monoclinic FePb2Sb (C2/m, no. 12) by r2SCAN+rVV10 (remark: the magnetic order is undecided) => total magnetic moment per atom 0.66 μB/atom
RbHg2Cd2As3 (Pmmm), (001) surface by r2SCAN+rVV10 => ionization energy 2.24 eV
monoclinic Bi2CoPb2Pd5Se4 (C2, no. 5), u: 7.3, j: 0.94, double counting: fixed, bands: pbesol, kelvin: 600 by PBEsol+DMFT at 600 K with U = 7.3 eV, J = 0.94 eV and a fixed double counting, paramagnetic => paramagnetic DMFT band gap 0.0 eV, effective mass enhancement from dynamical mean-field theory 1.90, Sommerfeld coefficient γ per formula unit from DMFT 20.3 mJ/(mol K²), largest screened local moment along one axis from paramagnetic DMFT 0.92 μB, largest unscreened (instantaneous) local moment along one axis within DMFT 1.57 μB
rhombohedral Mg7Mn5O16V4 (R3m, no. 160) by r2SCAN+U => maximum on-site magnetic moment 4.22 μB, magnetic polarization J 0.00 T, energy of the lowest non-ferromagnetic order relative to the ferromagnetic state -154 meV per magnetic atom